Simulation summary

r²SCAN run on Al2 Ga19 Ir6 Sc3 (space group P1), middle dopant pair (remark: doubtful: the cells may differ in a second way, such as a distortion that only some of them made, so their differences needn't come from the stated change) finished: interaction energy of the pair (negative for attraction) = -0.299 eV